Formula & Space group & Method & Result \\
\hline
TaFeCoNi & #47 & r2SCAN meta-GGA & real part of the dielectric function at 633 nm 16; dielectric loss factor ε″ at 633 nm wavelength 38 \\
La2MgBi & #123 & r2SCAN+rVV10 & G 29.8 GPa; E-modulus 73.6 GPa; lateral contraction ratio ν 0.23; volumetric mass density 6.74 g/cm³; inverse volume compressibility 45.6 GPa; universal elastic anisotropy (A_U) 0.24 \\